Relaxed structures from a DFT study of Ru substituting for Ti at the coherent interface of C54 TiSi2(001) with O-terminated α-quartz SiO2(0001)

They can include metastable forms and reference structures, such as a clean host or a free molecule. Learned potentials proposed many of the starting structures, and made any amorphous part.

A periodic cell (O36RuSi53Ti18), relaxed in r2SCAN with the first 18 atoms held:
108
Lattice="7.1153 4.1324 0 -7.1577 4.1324 0 -1.769 0.4366 24.2586" pbc="T T T"
Si -3.811 5.605 0.044
Si -1.422 1.471 0.061
Si 0.935 5.606 0.055
Si -5.928 4.084 0.247
Si -1.172 4.086 0.249
Si 3.59 4.079 0.243
Si -2.284 0.858 21.632
Si -4.676 4.954 21.62
Si 0.068 4.98 21.626
O -5.15 3.595 22.317
O -0.385 3.609 22.315
O -2.787 7.751 22.315
O -2.396 1.996 22.814
O -4.781 6.104 22.794
O -0.05 6.122 22.802
Ti -5.499 3.092 24.097
Ti -0.74 3.095 24.093
Ti -3.137 7.232 24.092
Ti -0.168 0.676 2.194
Si -2.565 2.074 2.239
Si 2.2 2.067 2.238
Ti -2.571 4.808 2.186
Ti 2.19 4.806 2.188
Si -0.203 6.202 2.245
Si -4.941 3.384 2.273
Si -0.183 3.383 2.274
Si 4.577 3.378 2.267
Si -2.572 3.415 4.349
Si -0.12 2.058 4.383
Si 2.174 3.409 4.357
Ti -4.939 4.808 4.385
Ti -0.165 4.799 4.389
Ti 4.588 4.803 4.37
Si -2.527 6.178 4.366
Si 2.238 6.181 4.372
Si -0.224 7.548 4.359
Si 0.997 1.36 6.538
Ti -1.365 2.717 6.506
Ti 3.419 2.751 6.49
Si -3.706 4.122 6.474
Si 1.075 4.112 6.531
Si 5.829 4.161 6.487
Si 3.352 5.445 6.487
Si -1.385 5.478 6.486
Ti 1.011 6.866 6.489
Ti -3.664 2.696 8.578
Si -6.067 4.114 8.637
Si -1.258 4.102 8.604
Si -3.823 5.474 8.551
Si 1 5.492 8.62
Ti -1.351 6.88 8.569
Si -1.324 1.338 8.698
Si 3.461 4.125 8.677
Ti 1.041 2.738 8.751
Ru -2.547 4.873 10.42
Si -4.814 3.361 10.623
Si -0.198 6.138 10.712
Si -0.253 3.683 10.829
Ti 2.19 4.79 10.827
Si -4.83 6.034 10.793
Si -2.474 7.497 10.805
Si -2.558 1.861 10.875
Ti -7.197 4.691 10.89
Si 3.268 2.99 12.622
Si -1.67 3.16 12.577
Ti -4.903 4.294 12.788
O -6.861 4.695 12.915
O 2.428 4.412 13.021
O -2.701 4.272 13.377
O -0.82 2.659 13.925
O -5.127 2.763 13.87
O -3.043 6.78 13.994
Si -0.038 1.304 14.328
Si 2.412 5.443 14.342
Si -2.452 5.388 14.568
O -0.926 5.537 14.988
O 3.895 5.477 14.957
O -5.692 5.609 14.97
O -0.867 0.503 15.462
O 1.474 4.784 15.485
O -3.332 4.862 15.801
Si 4.805 4.911 16.158
Si 0.035 4.978 16.174
Si -4.857 5.066 16.277
O -0.491 3.573 16.746
O 4.229 3.545 16.783
O -5.397 3.657 16.795
O -2.26 1.838 17.373
O 0.024 5.99 17.429
O -4.9 6.128 17.477
Si -1.381 3.039 17.993
Si 3.314 3.083 18.041
Si 0.893 7.195 18.05
O -2.346 4.174 18.605
O 2.424 4.28 18.627
O -7.197 4.177 18.672
O -0.411 2.55 19.183
O -5.202 2.594 19.206
O -2.879 6.641 19.192
Si -7.06 5.301 19.836
Si -2.301 5.266 19.806
Si 2.465 5.35 19.838
O -5.541 5.445 20.339
O -0.796 5.463 20.339
O -3.138 1.377 20.358
O -3.167 4.8 21.078
O -7.922 4.875 21.121
O 1.586 4.869 21.095

A periodic cell (O36RuSi53Ti18), relaxed in r2SCAN with the first 18 atoms held:
108
Lattice="7.1153 4.1324 0 -7.1577 4.1324 0 -1.769 0.4366 24.2586" pbc="T T T"
Si -3.811 5.605 0.044
Si -1.422 1.471 0.061
Si 0.935 5.606 0.055
Si -5.928 4.084 0.247
Si -1.172 4.086 0.249
Si 3.59 4.079 0.243
Si -2.284 0.858 21.632
Si -4.676 4.954 21.62
Si 0.068 4.98 21.626
O -5.15 3.595 22.317
O -0.385 3.609 22.315
O -2.787 7.751 22.315
O -2.396 1.996 22.814
O -4.781 6.104 22.794
O -0.05 6.122 22.802
Ti -5.499 3.092 24.097
Ti -0.74 3.095 24.093
Ti -3.137 7.232 24.092
Ti -0.177 0.668 2.198
Si 2.193 2.062 2.245
Ti -2.577 4.8 2.198
Ti 2.182 4.799 2.189
Si -0.21 6.194 2.249
Si -2.569 2.063 2.251
Si -4.949 3.374 2.275
Si -0.192 3.373 2.279
Si 4.564 3.371 2.276
Si -0.14 2.047 4.392
Si -2.591 3.402 4.374
Si 2.162 3.402 4.359
Ti -4.947 4.796 4.387
Ti -0.188 4.795 4.396
Ti 4.569 4.793 4.39
Si -2.533 6.173 4.392
Si 2.222 6.174 4.376
Si -0.247 7.538 4.367
Si 0.979 1.312 6.514
Ti -1.371 2.713 6.533
Ti 3.375 2.718 6.508
Si -3.721 4.129 6.505
Si 1.044 4.103 6.509
Si 5.799 4.123 6.519
Si -1.418 5.45 6.525
Si 3.337 5.467 6.511
Ti 0.993 6.861 6.496
Ti -3.682 2.723 8.621
Ti 0.988 2.702 8.639
Si 3.5 4.124 8.633
Si -3.785 5.482 8.641
Si 0.894 5.476 8.607
Ti -1.403 6.855 8.646
Si -1.38 1.31 8.706
Si -6.112 4.091 8.654
Si -1.329 4.106 8.687
Ru 2.188 4.787 10.507
Si -5.001 3.212 10.705
Si 2.163 1.949 10.778
Si 4.639 3.451 10.799
Si -0.057 3.595 10.814
Ti -2.664 4.717 10.759
Si -0.153 6.13 10.76
Ti -0.074 0.622 10.924
Si -2.662 1.857 10.855
Si -1.52 3.05 12.507
Si 3.207 3.078 12.599
Ti -4.983 4.471 12.753
O -6.963 4.68 12.949
O -2.532 4.396 13.064
O 2.445 4.475 13.06
O -5.009 2.873 13.812
O -3.065 6.782 13.939
O -0.833 2.672 13.964
Si 2.448 5.543 14.322
Si -0.055 1.301 14.364
Si -2.415 5.388 14.414
O -5.682 5.59 14.933
O -0.922 5.551 14.93
O 3.923 5.53 14.974
O -0.854 0.524 15.523
O 1.487 4.915 15.475
O -3.316 4.748 15.586
Si 0.033 5.031 16.14
Si 4.804 4.948 16.181
Si -4.791 5.011 16.193
O -0.462 3.613 16.728
O -5.35 3.629 16.763
O 4.24 3.573 16.784
O -2.246 1.874 17.393
O -0.019 6.044 17.395
O -4.791 6.065 17.404
Si -1.35 3.077 17.98
Si 3.332 3.07 18.024
Si 0.906 7.207 18.018
O -7.156 4.212 18.644
O -2.325 4.208 18.584
O 2.401 4.234 18.622
O -5.208 2.563 19.174
O -0.384 2.58 19.173
O -2.869 6.659 19.198
Si -7.051 5.321 19.823
Si -2.297 5.28 19.804
Si 2.457 5.323 19.821
O -5.537 5.456 20.342
O -0.796 5.473 20.345
O -3.151 1.359 20.355
O -3.17 4.798 21.068
O -7.928 4.886 21.098
O 1.582 4.862 21.088

A periodic cell (O36RuSi53Ti18), relaxed in r2SCAN with the first 18 atoms held:
108
Lattice="7.1153 4.1324 0 -7.1577 4.1324 0 -1.769 0.4366 24.2586" pbc="T T T"
Si -3.811 5.605 0.044
Si -1.422 1.471 0.061
Si 0.935 5.606 0.055
Si -5.928 4.084 0.247
Si -1.172 4.086 0.249
Si 3.59 4.079 0.243
Si -2.284 0.858 21.632
Si -4.676 4.954 21.62
Si 0.068 4.98 21.626
O -5.15 3.595 22.317
O -0.385 3.609 22.315
O -2.787 7.751 22.315
O -2.396 1.996 22.814
O -4.781 6.104 22.794
O -0.05 6.122 22.802
Ti -5.499 3.092 24.097
Ti -0.74 3.095 24.093
Ti -3.137 7.232 24.092
Ti -0.18 0.662 2.2
Si 2.191 2.051 2.239
Ti -2.583 4.795 2.195
Ti 2.176 4.795 2.193
Si -2.573 2.057 2.252
Si -4.96 3.37 2.279
Si -0.199 3.372 2.276
Si 4.561 3.37 2.279
Si -0.21 6.188 2.257
Si -0.144 2.055 4.389
Si -2.612 3.398 4.365
Si 2.14 3.389 4.364
Ti -4.954 4.8 4.394
Ti -0.207 4.778 4.406
Ti 4.557 4.787 4.396
Si -2.545 6.168 4.383
Si 2.208 6.175 4.385
Si -0.252 7.528 4.374
Si 0.927 1.285 6.52
Ti -1.401 2.697 6.521
Ti 3.379 2.73 6.509
Si -3.749 4.128 6.512
Si 1.053 4.123 6.533
Si 5.805 4.124 6.525
Si 3.3 5.446 6.506
Si -1.414 5.452 6.53
Ti 0.978 6.852 6.525
Ti -3.686 2.713 8.642
Ru 0.962 2.67 8.559
Si 3.39 4.132 8.65
Si -3.804 5.476 8.632
Si 1.014 5.495 8.625
Si -1.367 1.293 8.678
Si -6.17 4.079 8.656
Si -1.36 4.091 8.665
Ti -1.417 6.832 8.685
Si -4.991 3.36 10.647
Si 2.068 2.064 10.743
Si -0.094 3.452 10.749
Si -0.08 5.984 10.708
Si -2.558 1.839 10.85
Si 4.454 3.399 10.762
Ti -2.631 4.776 10.754
Ti -7.268 4.705 10.944
Ti 2.163 4.747 10.866
Si -1.571 3.069 12.512
Si 3.191 2.892 12.691
Ti -4.972 4.496 12.751
O -6.975 4.634 12.945
O 2.461 4.431 13.006
O -2.521 4.43 13.094
O -4.969 2.843 13.752
O -0.79 2.681 13.916
O -2.876 6.913 13.96
Si -0.056 1.294 14.346
Si 2.474 5.518 14.284
Si -2.371 5.451 14.424
O -0.871 5.533 14.936
O 3.945 5.519 14.937
O -5.689 5.585 14.927
O 1.527 4.88 15.442
O -0.844 0.541 15.523
O -3.304 4.825 15.581
Si 0.082 5.01 16.136
Si -4.784 5.038 16.189
Si 4.808 4.953 16.167
O -0.427 3.601 16.73
O -5.314 3.643 16.759
O 4.245 3.588 16.791
O -2.256 1.898 17.365
O 0.044 6.03 17.384
O -4.804 6.092 17.399
Si -1.342 3.079 17.97
Si 3.331 3.084 18.026
Si 0.938 7.214 18.01
O -7.144 4.207 18.63
O -2.309 4.221 18.569
O 2.402 4.249 18.623
O -5.186 2.582 19.179
O -0.394 2.567 19.17
O -2.873 6.661 19.197
Si -7.052 5.311 19.818
Si -2.296 5.282 19.799
Si 2.461 5.335 19.824
O -5.541 5.455 20.343
O -0.796 5.475 20.346
O -3.146 1.363 20.355
O -3.172 4.795 21.059
O -7.93 4.873 21.09
O 1.582 4.87 21.087

A periodic cell (O36RuSi53Ti18), relaxed in r2SCAN with the first 18 atoms held:
108
Lattice="7.1153 4.1324 0 -7.1577 4.1324 0 -1.769 0.4366 24.2586" pbc="T T T"
Si -3.811 5.605 0.044
Si -1.422 1.471 0.061
Si 0.935 5.606 0.055
Si -5.928 4.084 0.247
Si -1.172 4.086 0.249
Si 3.59 4.079 0.243
Si -2.284 0.858 21.632
Si -4.676 4.954 21.62
Si 0.068 4.98 21.626
O -5.15 3.595 22.317
O -0.385 3.609 22.315
O -2.787 7.751 22.315
O -2.396 1.996 22.814
O -4.781 6.104 22.794
O -0.05 6.122 22.802
Ti -5.499 3.092 24.097
Ti -0.74 3.095 24.093
Ti -3.137 7.232 24.092
Ti -0.177 0.673 2.201
Si 2.192 2.059 2.246
Ti -2.575 4.801 2.2
Ti 2.181 4.802 2.189
Si -0.206 6.193 2.243
Si -2.563 2.067 2.259
Si -4.948 3.384 2.28
Si -0.197 3.375 2.283
Si 4.563 3.378 2.275
Si -0.143 2.06 4.402
Si -2.588 3.403 4.382
Si 2.153 3.407 4.356
Ti -4.951 4.801 4.401
Ti -0.183 4.807 4.396
Ti 4.567 4.785 4.4
Si -2.527 6.186 4.387
Si 2.227 6.177 4.372
Si -0.257 7.532 4.369
Si 0.956 1.331 6.537
Ti 3.373 2.719 6.499
Si -3.703 4.144 6.516
Si 1.031 4.12 6.512
Si 5.837 4.162 6.541
Si -1.445 5.431 6.527
Si 3.349 5.457 6.511
Ti 1.003 6.873 6.492
Ti -1.373 2.721 6.564
Ru -1.396 6.846 8.539
Ti -3.691 2.702 8.648
Si -6.146 4.114 8.642
Si 3.448 4.098 8.63
Si -3.791 5.469 8.63
Si 1.029 5.486 8.598
Si -1.324 1.38 8.746
Ti 1.033 2.752 8.702
Si -1.358 4.107 8.692
Si -5.029 3.291 10.648
Si 4.707 3.384 10.716
Ti 2.223 4.728 10.714
Si -0.243 6.189 10.687
Si -0.168 3.727 10.808
Ti -2.649 4.743 10.771
Si -4.965 6.056 10.791
Si -2.568 1.826 10.865
Ti -7.241 4.691 10.959
Si -1.515 3.041 12.508
Si 3.23 3.02 12.516
Ti -4.958 4.377 12.768
O 2.449 4.447 12.996
O -6.938 4.648 12.96
O -2.555 4.355 13.085
O -5.009 2.811 13.836
O -3.017 6.796 13.857
O -0.81 2.658 13.958
Si 2.46 5.471 14.307
Si -0.035 1.292 14.363
Si -2.4 5.398 14.386
O -0.9 5.545 14.894
O 3.939 5.457 14.942
O -5.658 5.591 14.92
O 1.494 4.836 15.446
O -0.825 0.521 15.533
O -3.296 4.802 15.585
Si 0.042 5.013 16.113
Si 4.822 4.927 16.174
Si -4.775 5.028 16.192
O -0.477 3.612 16.715
O -5.317 3.637 16.756
O 4.263 3.556 16.788
O -2.261 1.877 17.367
O 0.015 6.042 17.353
O -4.796 6.078 17.404
Si -1.359 3.071 17.969
Si 3.34 3.07 18.027
Si 0.924 7.206 17.999
O -7.149 4.202 18.628
O -2.328 4.203 18.582
O 2.414 4.239 18.616
O -5.203 2.562 19.165
O -0.389 2.564 19.153
O -2.868 6.653 19.202
Si -7.051 5.31 19.812
Si -2.297 5.272 19.805
Si 2.46 5.326 19.819
O -5.539 5.451 20.339
O -0.794 5.466 20.34
O -3.15 1.363 20.355
O -3.17 4.793 21.068
O -7.931 4.879 21.085
O 1.581 4.863 21.082

A periodic cell (O36RuSi53Ti18), relaxed in r2SCAN with the first 18 atoms held:
108
Lattice="7.1153 4.1324 0 -7.1577 4.1324 0 -1.769 0.4366 24.2586" pbc="T T T"
Si -3.811 5.605 0.044
Si -1.422 1.471 0.061
Si 0.935 5.606 0.055
Si -5.928 4.084 0.247
Si -1.172 4.086 0.249
Si 3.59 4.079 0.243
Si -2.284 0.858 21.632
Si -4.676 4.954 21.62
Si 0.068 4.98 21.626
O -5.15 3.595 22.317
O -0.385 3.609 22.315
O -2.787 7.751 22.315
O -2.396 1.996 22.814
O -4.781 6.104 22.794
O -0.05 6.122 22.802
Ti -5.499 3.092 24.097
Ti -0.74 3.095 24.093
Ti -3.137 7.232 24.092
Ti -0.18 0.67 2.197
Si -2.566 2.059 2.249
Ti -2.581 4.801 2.203
Ti 2.179 4.8 2.196
Si 2.194 2.06 2.252
Si -4.957 3.378 2.276
Si -0.194 3.38 2.281
Si 4.556 3.373 2.284
Si -0.213 6.196 2.252
Si -0.15 2.05 4.383
Si -2.612 3.396 4.38
Si 2.157 3.401 4.368
Ti -4.959 4.785 4.402
Ti -0.201 4.802 4.4
Ti 4.563 4.805 4.403
Si -2.55 6.18 4.404
Si 2.223 6.189 4.384
Si -0.263 7.543 4.364
Si 0.979 1.322 6.512
Ti -1.369 2.729 6.532
Ti 3.364 2.732 6.541
Si 1.046 4.128 6.503
Si 5.769 4.136 6.537
Si -3.699 4.153 6.54
Si 3.292 5.435 6.535
Si -1.445 5.456 6.529
Ti 0.968 6.853 6.495
Ru -3.724 2.728 8.566
Ti 0.933 2.715 8.64
Si -6.153 4.109 8.631
Si 0.973 5.456 8.603
Si -1.415 1.345 8.717
Si -1.427 4.112 8.678
Si 3.354 4.096 8.676
Si -3.801 5.519 8.666
Ti -1.407 6.871 8.685
Si -4.924 3.246 10.637
Si 2.131 1.981 10.742
Si -0.025 6.103 10.704
Si 4.52 3.507 10.784
Si -0.213 3.577 10.762
Ti -2.621 4.884 10.797
Ti -0.1 0.61 10.87
Si -2.735 1.907 10.878
Ti 2.156 4.729 10.901
Si -1.551 3.056 12.513
Si 3.182 2.897 12.658
Ti -4.943 4.496 12.714
O -6.94 4.667 12.905
O 2.416 4.409 13.025
O -2.505 4.42 13.068
O -4.979 2.844 13.754
O -0.826 2.652 13.943
O -2.898 6.889 13.935
Si -0.051 1.274 14.328
Si 2.46 5.521 14.288
Si -2.376 5.437 14.41
O -0.878 5.524 14.925
O 3.939 5.496 14.921
O -5.693 5.577 14.927
O -0.847 0.496 15.489
O 1.522 4.894 15.46
O -3.311 4.805 15.561
Si 4.814 4.932 16.145
Si 0.071 5.013 16.137
Si -4.787 5.024 16.181
O -0.429 3.603 16.731
O -5.315 3.631 16.757
O 4.245 3.574 16.78
O -2.239 1.879 17.343
O 0.021 6.036 17.383
O -4.797 6.076 17.394
Si -1.344 3.067 17.962
Si 3.335 3.072 18.017
Si 0.932 7.207 18.007
O -7.142 4.203 18.633
O -2.317 4.201 18.57
O 2.407 4.235 18.621
O -5.191 2.568 19.173
O -0.397 2.562 19.167
O -2.868 6.65 19.188
Si -7.052 5.308 19.817
Si -2.296 5.269 19.794
Si 2.461 5.324 19.82
O -5.541 5.456 20.345
O -0.798 5.465 20.343
O -3.148 1.358 20.354
O -3.173 4.793 21.058
O -7.93 4.874 21.093
O 1.582 4.866 21.086

A periodic cell (O36RuSi53Ti18), relaxed in r2SCAN with the first 18 atoms held:
108
Lattice="7.1153 4.1324 0 -7.1577 4.1324 0 -1.769 0.4366 24.2586" pbc="T T T"
Si -3.811 5.605 0.044
Si -1.422 1.471 0.061
Si 0.935 5.606 0.055
Si -5.928 4.084 0.247
Si -1.172 4.086 0.249
Si 3.59 4.079 0.243
Si -2.284 0.858 21.632
Si -4.676 4.954 21.62
Si 0.068 4.98 21.626
O -5.15 3.595 22.317
O -0.385 3.609 22.315
O -2.787 7.751 22.315
O -2.396 1.996 22.814
O -4.781 6.104 22.794
O -0.05 6.122 22.802
Ti -5.499 3.092 24.097
Ti -0.74 3.095 24.093
Ti -3.137 7.232 24.092
Ti -0.174 0.681 2.194
Si -2.567 2.075 2.25
Si 2.194 2.072 2.246
Ti -2.574 4.811 2.198
Ti 2.185 4.81 2.192
Si -0.21 6.211 2.246
Si -4.946 3.388 2.277
Si -0.188 3.383 2.277
Si 4.567 3.385 2.278
Si -0.146 2.063 4.385
Si -2.599 3.416 4.376
Si 2.16 3.417 4.364
Ti -4.95 4.809 4.394
Ti -0.195 4.81 4.384
Ti 4.563 4.81 4.392
Si -2.543 6.19 4.391
Si 2.22 6.192 4.38
Si -0.248 7.555 4.357
Si 0.981 1.356 6.51
Ti -1.372 2.742 6.533
Ti 3.376 2.745 6.518
Si -3.72 4.148 6.525
Si 5.794 4.137 6.511
Si 1.038 4.154 6.496
Si -1.417 5.464 6.505
Si 3.323 5.484 6.521
Ti 0.975 6.874 6.491
Ti 1 2.769 8.618
Si -6.05 4.125 8.621
Si 0.975 5.51 8.622
Ti -1.419 6.861 8.607
Si -1.437 1.338 8.681
Ti -3.707 2.735 8.664
Si -1.375 4.124 8.687
Si 3.423 4.14 8.665
Si -3.823 5.492 8.654
Ru -0.172 0.582 10.585
Si -5.02 3.232 10.691
Si -0.149 6.186 10.722
Si 2.057 1.955 10.753
Si -0.172 3.546 10.782
Si 4.633 3.463 10.784
Ti -2.597 4.881 10.77
Si -2.596 1.85 10.878
Ti 2.167 4.717 10.856
Si 3.163 2.887 12.608
Si -1.546 3.042 12.56
Ti -5.069 4.411 12.777
O 2.428 4.409 13.013
O -6.959 4.59 12.979
O -2.49 4.403 13.062
O -4.929 2.831 13.829
O -2.953 6.854 13.912
O -0.809 2.627 13.967
Si 2.477 5.474 14.305
Si -0.053 1.248 14.373
Si -2.386 5.425 14.398
O 3.952 5.444 14.943
O -0.888 5.535 14.921
O -5.693 5.58 14.961
O 1.509 4.862 15.456
O -0.834 0.49 15.557
O -3.306 4.794 15.561
Si 0.057 5.008 16.131
Si 4.816 4.914 16.186
Si -4.776 5.013 16.199
O -0.458 3.602 16.727
O -5.303 3.617 16.767
O 4.249 3.552 16.808
O -2.263 1.877 17.369
O 0.021 6.03 17.377
O -4.787 6.053 17.421
Si -1.356 3.067 17.97
Si 3.331 3.059 18.043
Si 0.931 7.2 18.01
O -7.142 4.199 18.631
O -2.323 4.205 18.579
O 2.4 4.227 18.629
O -5.2 2.561 19.18
O -0.395 2.561 19.163
O -2.872 6.653 19.219
Si -7.051 5.307 19.815
Si -2.296 5.268 19.807
Si 2.459 5.32 19.826
O -5.539 5.453 20.342
O -0.793 5.464 20.342
O -3.148 1.357 20.354
O -3.169 4.787 21.071
O -7.93 4.875 21.091
O 1.584 4.862 21.094

A periodic cell (O36RuSi53Ti18), relaxed in r2SCAN with the first 18 atoms held:
108
Lattice="7.1153 4.1324 0 -7.1577 4.1324 0 -1.769 0.4366 24.2586" pbc="T T T"
Si -3.811 5.605 0.044
Si -1.422 1.471 0.061
Si 0.935 5.606 0.055
Si -5.928 4.084 0.247
Si -1.172 4.086 0.249
Si 3.59 4.079 0.243
Si -2.284 0.858 21.632
Si -4.676 4.954 21.62
Si 0.068 4.98 21.626
O -5.15 3.595 22.317
O -0.385 3.609 22.315
O -2.787 7.751 22.315
O -2.396 1.996 22.814
O -4.781 6.104 22.794
O -0.05 6.122 22.802
Ti -5.499 3.092 24.097
Ti -0.74 3.095 24.093
Ti -3.137 7.232 24.092
Ti -0.177 0.68 2.205
Ti -2.577 4.81 2.209
Ti 2.181 4.809 2.2
Si -2.567 2.075 2.263
Si 2.19 2.07 2.255
Si -4.953 3.386 2.285
Si -0.195 3.385 2.287
Si 4.562 3.385 2.287
Si -0.213 6.207 2.257
Si -0.156 2.068 4.404
Si -2.61 3.416 4.396
Si 2.153 3.414 4.374
Ti -4.959 4.806 4.404
Ti -0.208 4.814 4.404
Ti 4.556 4.809 4.409
Si -2.552 6.193 4.41
Si 2.21 6.192 4.394
Si -0.261 7.553 4.38
Si 0.96 1.331 6.517
Ti 3.36 2.745 6.546
Si 1.024 4.137 6.501
Si 5.778 4.141 6.546
Si -3.738 4.159 6.549
Si -1.431 5.484 6.546
Si 3.33 5.499 6.533
Ti 0.975 6.884 6.519
Ti -1.385 2.739 6.568
Ti 0.954 2.748 8.621
Si 0.975 5.481 8.619
Si -1.392 1.332 8.74
Ti -3.708 2.747 8.695
Si -6.158 4.133 8.667
Si -1.389 4.156 8.717
Si 3.382 4.16 8.667
Si -3.813 5.517 8.701
Ti -1.406 6.874 8.695
Si 1.998 2.078 10.718
Si -5.029 3.358 10.691
Si 4.492 3.491 10.749
Si -0.039 6.104 10.705
Si -0.124 3.57 10.755
Si -2.559 1.909 10.914
Ti -2.697 4.816 10.946
Ti 2.182 4.804 10.884
Ti -7.302 4.696 11.041
Ru -4.955 4.77 12.513
Si 3.224 2.823 12.632
Si -1.359 3.042 12.58
O 2.45 4.318 12.973
O -7.455 4.377 12.955
O -2.049 4.506 13.05
O -4.95 2.793 13.509
O -0.671 2.584 13.985
O -2.982 6.796 13.967
Si 2.481 5.53 14.18
Si -0.101 1.087 14.308
Si -2.301 5.402 14.422
O -5.671 5.355 14.755
O 3.958 5.487 14.854
O -0.893 5.674 15.089
O 1.523 4.929 15.366
O -3.279 4.662 15.471
O -0.834 0.504 15.613
Si -4.758 4.931 16.069
Si 4.784 4.961 16.137
Si 0.125 5.021 16.157
O -5.291 3.583 16.74
O -0.398 3.596 16.708
O 4.199 3.61 16.764
O -4.792 6.053 17.232
O -2.295 1.93 17.314
O 0.128 5.959 17.467
Si -1.333 3.067 17.929
Si 3.291 3.037 17.962
Si 0.992 7.188 18.025
O -7.104 4.166 18.648
O -2.287 4.202 18.559
O 2.362 4.18 18.618
O -0.4 2.527 19.131
O -2.915 6.611 19.137
O -5.115 2.566 19.184
Si -7.049 5.293 19.811
Si -2.3 5.266 19.78
Si 2.465 5.285 19.804
O 3.973 5.438 20.339
O -5.543 5.463 20.348
O -0.811 5.481 20.357
O -3.177 4.791 21.05
O -7.926 4.88 21.097
O 1.577 4.86 21.079

A slab (O36RuSi53Ti18, net moment 0.6 μB), relaxed in r2SCAN with the first 18 atoms held:
108
Lattice="7.1153 4.1324 0 -7.1577 4.1324 0 0 0 37.04" pbc="T T F"
Si -4.676 4.954 15.169
Si 0.068 4.98 15.175
Si 4.831 4.99 15.181
O -5.15 3.595 15.866
O -0.385 3.609 15.864
O 4.371 3.619 15.863
O 2.377 1.972 16.343
O -2.396 1.996 16.363
O -0.05 6.122 16.351
Ti -0.74 3.095 17.642
Ti 4.021 3.1 17.641
Ti 1.616 7.224 17.646
Si -3.191 1.908 17.869
Si 1.578 1.91 17.852
Si -0.834 6.043 17.862
Si -0.539 0.388 18.054
Si -2.941 4.523 18.057
Si 1.821 4.516 18.051
O -0.458 1.626 6.486
O -2.864 5.769 6.492
O 1.91 5.768 6.487
O -0.681 2.888 7.468
O 4.079 2.897 7.478
O 1.689 7.029 7.472
Si -0.054 1.504 8.046
Si 2.31 5.641 8.047
Si -2.456 5.642 8.05
O 1.454 1.466 8.557
O -0.947 5.594 8.556
O 3.815 5.596 8.564
O -0.904 0.633 9.107
O -3.308 4.774 9.113
O 1.453 4.773 9.105
Si -4.785 4.986 9.725
Si -0.023 4.981 9.72
Si 4.737 4.978 9.727
O -5.323 3.574 10.292
O -0.553 3.565 10.284
O 4.201 3.566 10.295
O -2.348 1.848 10.998
O 2.395 1.859 10.995
O 0.001 5.983 10.993
Si -1.417 3.039 11.551
Si 3.329 3.043 11.558
Si 0.926 7.175 11.555
O 0.027 0.054 12.186
O -2.357 4.19 12.173
O 2.398 4.196 12.186
O -0.422 2.547 12.727
O 4.316 2.539 12.735
O 1.921 6.681 12.73
Si 0.103 1.163 13.361
Si -2.299 5.29 13.356
Si 2.457 5.302 13.364
O 1.61 1.321 13.903
O -0.797 5.473 13.904
O 3.959 5.485 13.915
O -3.164 4.827 14.639
O 1.583 4.857 14.648
O -0.771 0.734 14.65
Ti -4.344 5.244 20.005
Ti 0.414 5.244 20.005
Ti 5.173 5.246 20.005
Si -4.337 2.506 20.059
Si 0.425 2.504 20.056
Si -1.962 3.816 20.086
Si 2.796 3.821 20.088
Si -1.978 6.646 20.058
Si 0.395 7.953 20.088
Ti 0.438 1.107 22.207
Si -1.916 2.488 22.198
Si 2.842 2.489 22.198
Si -4.373 3.848 22.182
Si 0.389 3.85 22.173
Si 5.142 3.858 22.173
Ti -1.966 5.242 22.199
Ti 2.789 5.243 22.207
Si 0.449 6.621 22.201
Si -0.799 1.769 24.333
Ti -3.144 3.179 24.331
Ti 1.604 3.167 24.32
Si -5.488 4.553 24.341
Si -0.732 4.589 24.308
Si 4.019 4.57 24.325
Si -3.193 5.899 24.32
Ti -0.798 7.3 24.31
Si 1.559 5.915 24.357
Ti 3.992 3.15 26.431
Ti -0.783 3.223 26.416
Si -0.631 0.4 26.451
Si 1.589 1.772 26.458
Si 1.673 4.542 26.467
Si -3.151 4.555 26.511
Si -0.799 5.927 26.462
Si 3.898 5.919 26.47
Ti 1.625 7.299 26.535
Si 0.293 2.413 28.42
Ru 5.183 5.121 28.378
Si 2.922 3.924 28.622
Ti 0.463 5.144 28.61
Ti -4.388 5.319 28.635
Si -1.843 6.715 28.608
Si -1.961 4.217 28.67
Si 2.793 6.429 28.702
Si 0.423 7.83 28.749
Si -2.638 2.652 30.287
Si 1.536 3.02 30.312
Ti -0.364 1.231 30.466
